{"compound": "TaIrCo₄", "space_group": "F4̄3m", "system": "(001) biaxial strain, ε_∥ = +1.5%, ε_⊥ = 0", "method": "HSE06", "calculated energy gap [eV]": 0.00}
{"compound": "SnSeTe", "system": "2D sheet, +3% in-plane biaxial strain", "method": "HSE06", "calculated smallest valence-to-conduction band gap at the same k-point [eV]": 0.946}
{"compound": "Mo4CrMn3", "space_group": "P4/mmm", "system": "+1% biaxial strain in the (001) plane", "method": "mBEEF", "remark": "doubtful", "near-Fermi-level density of states (DOS, window half-width ≈ 0.2 eV) [states/eV per atom]": 0.913, "degree of spin polarisation around E_F [%]": 36.39, "highest spin magnetic moment among all atomic sites [Bohr magnetons]": 2.900}
{"compound": "C₅H₃ClN₂O₂", "space_group": "P1", "system": "at a pressure of 8 GPa", "method": "HSE06+D3(BJ)", "calculated energy gap [eV]": 3.15}
{"compound": "uranium antimonide", "space_group": "P6₃/mmc", "system": "wurtzite input cell", "method": "r2SCAN", "magnetic moment [μB/atom]": 1.50}
{"compound": "Cr₂Ru", "space_group": "Fd3̄m", "system": "at a pressure of 3 GPa", "method": "GAM", "near-Fermi-level density of states (DOS, window half-width ≈ 0.2 eV) [states/eV per atom]": 0.827}
{"compound": "tetragonal tungsten bronze K₃Li₂Nb₅O₁₅", "space_group": "P4/mbm", "system": "biaxially strained by -1.5% in the (110) plane", "method": "HISS", "calculated smallest valence-to-conduction band gap at the same k-point [eV]": 4.343, "measured": "unstrained K3Li2Nb5O15 (P4bm): band gap 3.2 eV (298 K)"}
{"compound": "Sr₂Pd₄ZnGe₃", "space_group": "P4̄m2", "system": "at the lattice parameters of Sr₂Pd₄ZnSi₃", "method": "r2SCAN", "incompressibility [GPa]": 115}
{"compound": "Sc₂Ti₆N", "space_group": "Fm3̄m", "method": "PBEsol", "volume [Å³ per atom]": 16.2}
{"compound": "ordered Mg₀.₅Hg₀.₅Se", "space_group": "Pm", "method": "r2SCAN", "energy relative to the Cm ordering [meV per atom]": 1.169}
{"compound": "NaLiTiF6", "space_group": "P312", "method": "HSE06", "calculated smallest valence-to-conduction band gap at the same k-point [eV]": 6.974}
{"compound": "chalcopyrite ZnSnP2", "space_group": "I-42d", "system": "+2% biaxial strain in the (001) plane, other dimensions held", "method": "HSE06", "nearest-neighbor distance averaged over all atoms [angstrom]": 2.462, "shortest Sn nearest-neighbour distance [angstrom]": 2.538, "longest Sn bond length in the first coordination shell [angstrom]": 2.538}